CaMgMo2O8 in P2 was studied in r2SCAN, where its MgMoO4–CaMoO4 mixing energy (P2/c endmembers as reference) equals 42.22 meV atom⁻¹.